When hole-type charge carriers in rhombohedral AuGaO2 (space group R-3m, #166) is calculated with r2SCAN + SOC (remark: The undoped crystal's own electrons and holes change the coefficient by 10 μV/K or more up to 10¹⁸ per cm³ at 300 K, up to 10²⁰ at 600 K and up to 10²⁰ at 900 K, and the second set's often at heavier doping and lower temperature too. Those values hang on the gap, and on giving electrons and holes the same relaxation time. r2SCAN usually makes a gap too narrow. HSE06 gives these bands a gap of 0.94 eV), the thermoelectric power at 900 K and a carrier density of 1e+18 cm⁻³ is 49 uV/K, the thermoelectric power at 900 K and a carrier density of 1e+19 cm⁻³ is 78 uV/K, the thermoelectric power at 900 K and a carrier density of 1e+20 cm⁻³ is 247 uV/K and the thermoelectric power at 900 K and a carrier density of 1e+21 cm⁻³ is 181 uV/K.
We ran r2SCAN + SOC on mobile electrons in rhombohedral CsCd(NO2)3 (space group R3, #146) (remark: The electrons are so heavy that they may hop rather than move in bands, which the calculation assumes) and found that its thermoelectric power at 900 K and a carrier density of 1e+18 cm⁻³ is -900 uV/K, its thermoelectric power at 900 K and a carrier density of 1e+19 cm⁻³ is -702 uV/K, its thermoelectric power at 900 K and a carrier density of 1e+20 cm⁻³ is -503 uV/K and its thermoelectric power at 900 K and a carrier density of 1e+21 cm⁻³ is -303 uV/K.
We ran r2SCAN + SOC on mobile electrons in orthorhombic MgZnTe2 (space group Pmn2_1, #31) and found that its maximum PF/τ at 300 K with a Seebeck coefficient of at least 100 μV/K in magnitude is 1.6 ×10¹⁰ W/(m K² s) and its maximum PF/τ at 600 K with a Seebeck coefficient of at least 100 μV/K in magnitude is 31 ×10¹⁰ W/(m K² s).
We ran r2SCAN+rVV10 on rhombohedral Ba4HfS6 (space group R-3c, #167) and found that its per-axis rms displacement of Ba atoms from equilibrium at 0 K is 0.040 Å, its per-axis rms displacement of Hf atoms from equilibrium at 0 K is 0.033 Å and its per-axis rms displacement of S atoms from equilibrium at 0 K is 0.054 Å.